DFT results

Within r2SCAN+D3(BJ), ordered Mg2Si0.25Ge0.75 (Pm-3m) is found to have a calculated widest DOS gap near the Fermi level EF of 0.352 eV and a calculated highest occupied to lowest unoccupied eigenvalue gap of 0.352 eV.
Experimentally, undoped KTaO3 (Pm-3m) has a band gap of 3.4 eV. Within HSE03, a neutral Ta vacancy in KTaO3 (P4/mmm) (under -1% of biaxial strain in the (001) plane, 30-atom cell) is found to have a calculated widest DOS gap near the Fermi level EF of 2.119 eV, a calculated highest occupied to lowest unoccupied eigenvalue gap of 0.000 eV, a net magnetic moment of the simulation cell (spin only) of 5 μB and a largest atomic spin magnetic moment of 0.724 μB.
Within PET-OMat-S (machine-learned potential), B3SbAs2 (Imm2) is found to have a volume of 15.4 Å³ per atom.
Within r2SCAN, Bi substituting for Cu in CaCuO2 (P4/mmm) (1 in 8) is found to have a cell parameter a of 3.903 Å, a c of 3.196 Å, an average nearest-neighbor distance at the 4-coordinate dopant site of 2.156 Å and a per-atom volume change ΔV/V0 of 4.744 %.
In4AlGaAs2Sb4 (Cm) was studied in PBEsol, where its average distance d_avg from Al to the 4 nearest atoms equals 2.602 Å and its average distance d_avg from Ga to the 4 nearest atoms equals 2.596 Å.
Copper replacing palladium (Cu_Pd) in Lu2Pd2In (P4/mbm) (Cu doping level: 25%) was studied in PBEsol, where its cell parameter a equals 7.522 Å, its c equals 3.554 Å, its average nearest-neighbor distance at the 9-coordinate dopant site equals 2.846 Å and its per-atom volume change ΔV/V0 equals -1.213 %.
ordered Mg0.25Zn0.75O (Cm) was studied in r2SCAN, where its volume equals 11.9 Å³ per atom.
Within PBE, ordered Ga0.5Al0.5Sb (Cm) is found to have a formation energy of -0.17 eV per atom.